r²SCAN, against HSE06's band edges predicts that interstitial hydrogen (H<sub>i</sub>) in skutterudite CoAs<sub>3</sub> has a formation energy of interstitial H⁺ at the valence-band top of 1.74 eV.